Simulation summary

At the isotropic Eliashberg theory in PBEsol level, NaSrAu4 (space group Imm2) shows an isotropic Eliashberg Tc of 0.0 K. According to r²SCAN, Si₂N₂Te (space group Cmc2₁) has a calculated electronic band gap of 1.59 eV. At the r²SCAN level, NaZnVO4 (space group I-4) (remark: without LO-TO splitting) shows a highest-frequency Γ mode without LO–TO splitting of 869 cm-1. According to r²SCAN, calcium tantalum oxynitride (space group Cc) has a calculated lowest direct bandgap of 3.29 eV. When CaTaO2N (perovskite, Pnma) is measured, the optical gap is 2.4 eV (powder, from absorption onset wavelength, diffuse reflectance). At the HSE06 level, In₂Cu₂SiS₆ (space group Cc) shows a calculated electronic band gap of 1.80 eV. According to GGA-PBEsol, In₂MgCa (space group Fm3̄m) has a V/N of 24.5 Å3/atom. According to PET-OMat, Reuss's bound at 300 K (on a structure that the potential relaxed and DFT didn't), TaDyN₂ (space group P6₃/mmc) has a MLIP-predicted bulk modulus (Reuss average) at 300 K of 230 GPa. At the G0W0 from r2SCAN level, Mo₂In₃Li₃O₁₂ (space group R3) (start: r²SCAN) shows a minimum direct G0W0 band gap (r2SCAN starting point) of 3.89 eV and an offset of the smallest direct gap above the band gap in G0W0 starting from r2SCAN of 0.14 eV.